Calculated properties

r2SCAN+rVV10 predicts that the (100) surface of Zn2Be8Se7S3 (P1) has a surface energy of 0.62 J/m².
DFT (r2SCAN) gives BaC3F (P-3m1, no. 164) a volume of 14.4 Å³ per atom.